DFT results

formula, space group, system, functional, remark, result
a-InGaZnO4, -, "O atom (of a hydroxyl; neighbours Zn at 1.94 Å (which has 4 O), In at 2.14 Å (6 O), Zn at 2.14 Å (5 O); H at 0.986 Å; 0.99 Å from the defect) at interstitial H (charge +1; as a hydroxyl; nearest metals In at 2.4 Å, Zn at 2.5 Å, Zn at 2.6 Å, In at 2.6 Å and Ga at 2.7 Å)", HSE06 on r2SCAN geometries, such values missed their lab check; a learned potential made the glass, quadrupole coupling C_Q of ¹⁷O -4.73 MHz; field-gradient asymmetry η 0.84
Y-doped wurtzite GaN with Y on 8.33% of cation sites, -, "(0001) film at 0% biaxial strain, one quasi-random Ga44Y4N48 cell, lowest unconstrained path found for polarization reversal in 48 formula units", HSE06 on r2SCAN+rVV10 geometries, not checked against measurements, switching barrier 93.1 meV per formula unit
HfZrO4, Pc, "Co on Hf's site, net spin 4 μB at charge -1 and 3 μB at charge -2", HISS, "such barriers missed their lab check, and real ones can be far lower", Marcus capture barrier (electron capture at charge -1) 2.04 eV
TiO2 in the rutile structure with In on 1 of the Ti sites and Cl on 1 of the O sites in 8 formula units, -, "lowest arrangement found, stress-free, space group Cm, the ideal rutile cell's axes a ≤ b, single domain at 0 K and fixed strain", LDA, "the same calculation in r2SCAN+rVV10 missed its lab check; the cell is polar, so this may be a frozen ferroelectric's response; undoped rutile TiO2 comes out much too soft", "permittivity between fields of ±1 MV/cm (along a) 100; polarization induced by 1 MV/cm (along a, in the stiffer sense) 6.80 μC/cm²; energy density stored at 1 MV/cm (along a, in the stiffer sense) 3.06 J/cm³; polarization induced by 1 MV/cm (along a, in the softer sense) 10.77 μC/cm²; energy density stored at 1 MV/cm (along a, in the softer sense) 3.11 J/cm³"